Within PBEsol, a neutral Ge_Ni center (13-fold site) in Ni₂Ge (P-62m) (27-atom cell, Ge-rich) is found to have a formation energy E_f of 0.69 eV.
Within BEEF-vdW, a neutral V_Y center (site 2 of 3) in Y₄S₃O₄ (Amm2) (33-atom cell, from the pure elements) (remark: doubtful: it includes the strain energy of another functional's geometry) is found to have a formation energy E_f of 10.54 eV.
Within r2SCAN+SOC, a neutral V_Si center in TiPtSi (P6₃mc) (36-atom cell, from the pure elements) is found to have a formation energy E_f of 2.93 eV.
A neutral Hᵢ center in Zr₅Pb₃ (P6₃/mcm) (32-atom cell, Pb-rich) was studied in PET-OMAD-S (machine-learned potential), where its formation energy E_f equals -0.69 eV.